Calculated properties

[DFT (PBEsol)] Nb3W2Mo2 (Fmm2), +2.25% biaxial strain in the (001) plane: density of states within about 0.2 eV of the Fermi level = 0.641 states/eV per atom, energy relative to the unstrained cell = 15.66 meV/atom, mean in-plane stress, positive in tension = 7.153 GPa
[revPBE] Co2Mn6CN (P4/mmm): density of states within about 0.2 eV of the Fermi level = 0.875 states/eV per atom, spin polarisation near the Fermi level = -44.54 %, largest spin moment on one atom = 2.617 μB
[AM05] Cu2HfSc (P4/mmm), +1% uniaxial strain along [100]: density of states within about 0.2 eV of the Fermi level = 1.117 states/eV per atom
[revTPSS] LuYZrTa (Pmm2), -0.75% biaxial strain in the (001) plane: density of states within about 0.2 eV of the Fermi level = 1.086 states/eV per atom, mean Fermi velocity = 2.416 10⁵ m/s
[DFT (PBE)] BiSb (P63/mmc): density of states within about 0.2 eV of the Fermi level = 0.434 states/eV per atom, mean Fermi velocity = 7.305 10⁵ m/s
[r2SCAN meta-GGA] InGaSb2 (R-3m): density of states within about 0.2 eV of the Fermi level = 0.569 states/eV per atom, mean Fermi velocity = 8.932 10⁵ m/s
[AM05] Ti4Si3Ge (P2/m): density of states within about 0.2 eV of the Fermi level = 0.519 states/eV per atom
[DFT (PBEsol)] Cr3Si4As2 (C222), on the lattice of V3Si4As2: density of states within about 0.2 eV of the Fermi level = 0.612 states/eV per atom, spin polarisation near the Fermi level = 31.43 %, largest spin moment on one atom = 0.973 μB